Simulation summary

crystal & space group & case & functional & result \\
\hline
Li₅SbO₅ & #12 & - & HSE & mean distance from Li to its 4 nearest neighbours 2.025 Å \\
(100)-oriented LaCoNiAs₂ surface & #119 & 6.1 Å film & GGA-PBEsol & mean distance to the nearest neighbour 2.414 Å; distance between the film's outermost nuclei 4.553 Å; shortest distance between two atoms 2.206 Å \\